DFT (PBEsol) gives Mg diffusion in fcc Al along the Σ3 (112) symmetric tilt grain boundary with tilt axis [11̄0] (remark: the same calculation in r2SCAN missed its lab check) a segregation energy relative to the most stable site in bulk Al (negative = favourable) of -0.20 eV.